With r2SCAN+rVV10//rev-vdW-DF2, we obtain for the reaction MoO2Br2* → MoOBr2* + O* on Mo(110) precovered with 14.3 Al per nm² (1.12 nm² cell) (remark: the same calculation in rev-vdW-DF2 missed its lab check on clean surfaces' barriers; the barrier may be far too high, as the top wasn't joined to the reactant; no saddle, as the path falls straight to the products) an energy of the proposed path's top relative to the gas-phase reactant of -3.99 eV.
With RPBE//rev-vdW-DF2, we obtain for the reaction Si2H6* → 2 SiH3* on Si-terminated NiSi2(111) precovered with 5.2 CH2CHCH2 per nm² (1.15 nm² cell) (remark: the layer has a lower arrangement that the search missed; the surface itself rearranges; counts from the reactant's rearranged layer; the search may have missed a lower arrangement of the layer; no saddle, and the path may rise further) an energy of the proposed path's top relative to the gas-phase reactant of 3.19 eV.